* α-cristobalite SiO2(101) surface with 4.9 single silanol groups per nm², band of the O-H stretch of weakly hydrogen-bonded OH bonded to Si (the higher in wavenumber of 2 such; 2 modes per cell) at the reacting site after the step O-H* + HfBr4 → O-HfBr3* + HBr, 1.6 nm² cell: rev-vdW-DF2 (remark: the product may have lower forms) mean length of the stretching bonds 0.975 Å
* Si(001)(2×1)-H, band of the symmetric B-H stretch of BH2 bonded to two Si (one mode per cell) at the reacting site after the step BH3(g) + H* → BH2* + H2(g) (at a surface Si atom), 2.4 nm² cell: GGA-PBEsol (remark: the product may have lower forms) mean length of the stretching bonds 1.215 Å